Calculated properties

Ge3 Y5 (space group P6_3/mcm), gold replacing germanium, 1 of 12 replaced by OFR2 → DOS within ~0.4 eV of EF 0.650 states/eV per atom
As2 B1 In2 P1 (space group Imm2), (1 0 0) surface, t_film = 7.6 Å by r²SCAN → specific surface energy 0.36 J/m²
Al5 Cu2 Ni2 Ru1 (space group P4/mmm), (1 1 0) surface, t_film = 8.4 Å by r²SCAN → mean nearest-neighbour distance 2.476 Å, height difference between the highest and lowest nuclei in the film 6.453 Å, minimum atomic pair distance r_min 2.361 Å
Ca4 Pd3 Sb8 (space group P-4m2), gold replacing palladium (site 2 of 3), 1 of 6 replaced by mBEEF → DOS within ~0.4 eV of EF 0.585 states/eV per atom
B4 Mo3 V3 (space group C2), zirconium replacing vanadium (12-fold site), 1 of 9 replaced by LDA (remark: doubtful: it includes the strain energy of another functional's geometry) → substitution energy 1.47 eV
Ni1 Pd3 Sb8 (space group R-3), (0001) surface, t_film = 3.7 Å by r²SCAN (remark: doubtful) → DOS within ~0.2 eV of EF 0.320 states/eV per atom
Nb2W8Mo (space group C2/m), (100) surface, 15.6 Å film by r²SCAN → DOS within ~0.2 eV of EF 0.584 states/eV per atom
H2MnPCO6 (space group C2/m) by r²SCAN → lattice parameter along the a axis 5.989 Å, lattice parameter b 14.99 Å, unit-cell edge length c 5.515 Å
Ag2 Ca1 In1, film with its surfaces parallel to the (10-10) planes, about 8 Å thick, orientation given in the ordered crystal's axes, with cadmium in place of the outermost silver by BEEF-vdW → work function Φ 3.56 eV
S2 Sn1 Zn1 (space group Cm) by rev-vdW-DF2 (remark: doubtful: it includes the strain energy of another functional's geometry) → formation energy -0.56 eV per atom
Al1 Ga2 Zr1 (space group I-4m2), neutral zirconium vacancy, relative to the pure elements, supercell of 36 atoms by r2SCAN+SOC → formation energy E_f 3.21 eV
Sc3ZnS (space group Cmcm) by r²SCAN → density ρ 3.851 g/cm³, mean nearest-neighbour distance 2.566 Å, lattice parameter along the a axis 3.626 Å, lattice parameter b 11.69 Å, unit-cell edge length c 9.450 Å, mean interatomic distance between sulfur and its 6 nearest neighbouring atoms 2.512 Å
C1 Co2 Fe1 Sc1 (space group P4/mmm), nickel replacing cobalt, 1 of 12 replaced by r²SCAN (remark: doubtful) → substitution energy -0.21 eV
Nb2Mn3Pd (space group P63/mmc), Ag substituting for Pd, 1 in 6 by r²SCAN → lattice parameter along the a axis 4.773 Å, unit-cell edge length c 8.332 Å, average bond length at the dopant site (12 nearest neighbors) 2.703 Å, relative change in volume per atom 0.381 %
O9 Ru1 Sr3 Zr2 (space group P4/mmm), neutral interstitial ruthenium, periodic cell with 30 atoms by r²SCAN → DOS within ~0.4 eV of EF 0.220 states/eV per atom, DOS spin polarization near EF -86.50 %, total magnetization of the cell 4.08 μ_B, largest single-site spin moment (m_max) 1.079 μ_B
Co4 Fe1 Ir7 (space group P2/m) by r²SCAN → νH 0.294, longitudinal acoustic velocity (polycrystalline average) 5.113 km s⁻¹, transverse elastic wave velocity in the polycrystal 2.761 km s⁻¹, θD from the mean sound velocity 389.9 K
Rh1 Sb2 Ti5 (space group I4/mcm), (1 0 1) surface, t_film = 6.9 Å by HSE06 → work function Φ 3.77 eV
In1 Mg1 Pt1 (space group I4mm), (1 0 0) surface, t_film = 13.9 Å by mBEEF → DOS within ~0.2 eV of EF 0.256 states/eV per atom
Heusler-type trimanganese silicide by r²SCAN → lattice parameter along the a axis 5.648 Å; vs experiment: a = 5.722 Å (DO3)
Ni5As (space group C2/m), (110) surface, 8.1 Å film by PBEsol → specific surface energy 1.84 J/m²
Nb3 Re1 Se8, bismuth replacing niobium (site 3 of 3) in a sheet, 1 of 9 replaced by HSE06 → DOS within ~0.4 eV of EF 0.095 states/eV per atom, DOS spin polarization near EF -32.37 %, total magnetization of the cell 2 μ_B, largest single-site spin moment (m_max) 0.537 μ_B
Ag1 Mg1 Sr1 (space group Pnma), (0 0 1) surface, t_film = 8.8 Å by vdW-DF-cx → work function Φ 1.60 eV
rubidium calcium chloride (space group I4/mcm), (1 0 0) surface, t_film = 11.0 Å by r²SCAN → mean nearest-neighbour distance 2.804 Å, height difference between the highest and lowest nuclei in the film 10.13 Å, minimum atomic pair distance r_min 2.599 Å
Cr1 Mo1 Ta4 (space group P4/mmm) by PBEsol → compression modulus 226 GPa
ZrRuGe (space group Pnma) by vdW-DF (remark: doubtful: it includes the strain energy of another functional's geometry) → formation energy -0.60 eV per atom
IrSnSe (space group P21/c), (110) surface, 8.6 Å film by HSE06 → work function Φ 5.30 eV
Hf1 Zn3 Zr2 (space group P4/mmm), neutral interstitial oxygen atom, periodic cell with 24 atoms by r²SCAN → max. displacement of host atoms 0.379 Å
V4Au2CN (space group P-3m1), (10-10) surface, 12.6 Å film by PBEsol → theoretical bandgap 0.00 eV
Pd1 Rh5 Y6 (space group Cmmm) by r²SCAN → lattice parameter along the a axis 4.837 Å, lattice parameter b 14.51 Å, unit-cell edge length c 6.896 Å
I5 K1 Na4 (space group I4/mmm) by r²SCAN → atomic volume 36.0 Å^3/atom
Cu2 Ga1 Mn1 (space group P4/mmm), neutral copper-on-gallium antisite, relative to the pure elements, supercell of 32 atoms by optPBE-vdW (remark: doubtful: it includes the strain energy of another functional's geometry) → formation energy E_f 0.78 eV
Co1 Fe1 Te4 (space group P2/m), nanosheet, 1-layer slab by HSE06 → DOS within ~0.2 eV of EF 0.213 states/eV per atom, largest single-site spin moment (m_max) 2.746 μ_B